Simulation summary

Calculations on CsLaOTe in R3m with DFT (r2SCAN) yield an electron effective mass of 0.62 electron masses.
Calculations on Cs2Ba2STe2 in C2/m (on the lattice of Cs2Pb2STe2) with DFT (r2SCAN) (remark: doubtful) yield an electron effective mass of 1.24 electron masses.